{"compound": "(Na, Sc)-codoped w-ZnO with Na on 4.17% and Sc on 4.17% of cation sites", "system": "cell and ions relaxed to zero stress, single Zn44Na2Sc2O48 SQS cell", "method": "r²SCAN+rVV10", "average QTAIM atomic charge of Zn [e]": 1.29, "average QTAIM atomic charge of Na [e]": 0.85, "average QTAIM atomic charge of Sc [e]": 2.02, "average QTAIM atomic charge of O [e]": -1.30}
{"compound": "Al-substituted wurtzite Zn0.67Mg0.33O (cation-site fraction 4.17%) with compensating cation vacancies (cation-site fraction 2.08%)", "system": "cell and ions relaxed to zero stress, single Zn29Mg16Al2O48 SQS cell", "method": "r²SCAN+rVV10", "average QTAIM atomic charge of Zn [e]": 1.28, "average QTAIM atomic charge of Mg [e]": 1.73, "average QTAIM atomic charge of Al [e]": 2.56, "average QTAIM atomic charge of O [e]": -1.46}
{"compound": "polar Pca2₁ phase of HfO2 with 9.38 cat.% Zn and compensating vacancies on 4.69% of O sites", "system": "cell and ions relaxed to zero stress, single Hf29Zn3O61 SQS cell", "method": "r²SCAN+rVV10", "average QTAIM atomic charge of Zn [e]": 1.37, "average QTAIM atomic charge of Hf [e]": 2.72, "average QTAIM atomic charge of O [e]": -1.36}
{"compound": "polar orthorhombic (Pca21) Hf0.5Zr0.5O2 with Zn on 3.12% of the cation sites and compensating vacancies on 1.56% of the O sites", "system": "(001) film at -2% biaxial strain, one quasi-random Zr16Hf15ZnO63 cell", "method": "r²SCAN+rVV10", "average QTAIM atomic charge of Zn [e]": 1.37, "average QTAIM atomic charge of Hf [e]": 2.72, "average QTAIM atomic charge of Zr [e]": 2.68, "average QTAIM atomic charge of O [e]": -1.35}
{"compound": "wurtzite ZnO with 50% Mg on the cation sublattice", "system": "(0001) film, +3% biaxial strain, one Zn24Mg24O48 SQS", "method": "r²SCAN+rVV10", "average QTAIM atomic charge of Zn [e]": 1.27, "average QTAIM atomic charge of Mg [e]": 1.74, "average QTAIM atomic charge of O [e]": -1.51}
{"compound": "wurtzite ZnO with Na on 8.33% of the cation sites and Ga on 8.33% of the cation sites", "system": "stress-free, one quasi-random Zn40Na4Ga4O48 cell", "method": "r²SCAN+rVV10", "average QTAIM atomic charge of Zn [e]": 1.29, "average QTAIM atomic charge of Na [e]": 0.85, "average QTAIM atomic charge of Ga [e]": 1.91, "average QTAIM atomic charge of O [e]": -1.30}
{"compound": "Y-doped zinc-blende Zn0.67Mg0.33O (4.17% of cation sites) with 2.08% compensating cation vacancies", "system": "cell and ions relaxed to zero stress, single Zn29Mg16Y2O48 SQS cell", "method": "r²SCAN+rVV10", "average QTAIM atomic charge of Zn [e]": 1.26, "average QTAIM atomic charge of Mg [e]": 1.73, "average QTAIM atomic charge of Y [e]": 2.17, "average QTAIM atomic charge of O [e]": -1.43}
{"compound": "wurtzite ZnO with Be on 25% of the cation sites", "system": "(0001) film at +3% biaxial strain, one quasi-random Zn36Be12O48 cell", "method": "r²SCAN+rVV10", "average QTAIM atomic charge of Zn [e]": 1.29, "average QTAIM atomic charge of Be [e]": 1.77, "average QTAIM atomic charge of O [e]": -1.41}
{"compound": "(Li, Y)-codoped w-ZnO with Li on 16.7% and Y on 16.7% of cation sites", "system": "cell and ions relaxed to zero stress, single Zn32Li8Y8O48 SQS cell", "method": "r²SCAN+rVV10", "average QTAIM atomic charge of Zn [e]": 1.27, "average QTAIM atomic charge of Li [e]": 0.89, "average QTAIM atomic charge of Y [e]": 2.16, "average QTAIM atomic charge of O [e]": -1.35}
{"compound": "Ce-substituted wurtzite Zn0.67Mg0.33O (cation-site fraction 2.08%) with compensating cation vacancies (cation-site fraction 2.08%)", "system": "cell and ions relaxed to zero stress, single Zn30Mg16CeO48 SQS cell", "method": "r²SCAN+rVV10", "average QTAIM atomic charge of Zn [e]": 1.27, "average QTAIM atomic charge of Mg [e]": 1.73, "average QTAIM atomic charge of Ce [e]": 2.34, "average QTAIM atomic charge of O [e]": -1.42}
{"compound": "wurtzite ZnO with 25% Cd on the cation sublattice", "system": "(0001) film, +1% biaxial strain, one Zn36Cd12O48 SQS", "method": "r²SCAN+rVV10", "average QTAIM atomic charge of Zn [e]": 1.29, "average QTAIM atomic charge of Cd [e]": 1.21, "average QTAIM atomic charge of O [e]": -1.27}
{"compound": "tetragonal (P42/nmc) ZrO2 with Zn on 3.12% of the cation sites and compensating vacancies on 1.56% of the O sites", "system": "clamped to the polar phase's (111) plane at 0% biaxial strain, in its own lowest orientation, one quasi-random Zr31ZnO63 cell", "method": "r²SCAN+rVV10", "average QTAIM atomic charge of Zn [e]": 1.36, "average QTAIM atomic charge of Zr [e]": 2.69, "average QTAIM atomic charge of O [e]": -1.35}
{"compound": "wurtzite ZnO with 25% Ca on the cation sublattice", "system": "(0001) film, +1% biaxial strain, one Zn36Ca12O48 SQS", "method": "r²SCAN+rVV10", "average QTAIM atomic charge of Zn [e]": 1.27, "average QTAIM atomic charge of Ca [e]": 1.54, "average QTAIM atomic charge of O [e]": -1.34}
{"compound": "(Li, Al)-codoped w-ZnO with Li on 25% and Al on 25% of cation sites", "system": "cell and ions relaxed to zero stress, single Zn24Li12Al12O48 SQS cell", "method": "r²SCAN+rVV10", "average QTAIM atomic charge of Zn [e]": 1.28, "average QTAIM atomic charge of Li [e]": 0.89, "average QTAIM atomic charge of Al [e]": 2.56, "average QTAIM atomic charge of O [e]": -1.50}
{"compound": "wurtzite ZnO with 16.7% Mg on the cation sublattice", "system": "cell and ions relaxed to zero stress, single Zn40Mg8O48 SQS cell", "method": "r²SCAN+rVV10", "average QTAIM atomic charge of Zn [e]": 1.28, "average QTAIM atomic charge of Mg [e]": 1.74, "average QTAIM atomic charge of O [e]": -1.36}
{"compound": "cadmium-doped zinc blende ZnO, 41.7 at.% on the cation sublattice", "system": "cell and ions relaxed to zero stress, single Zn28Cd20O48 SQS cell", "method": "r²SCAN+rVV10", "average QTAIM atomic charge of Zn [e]": 1.28, "average QTAIM atomic charge of Cd [e]": 1.20, "average QTAIM atomic charge of O [e]": -1.25}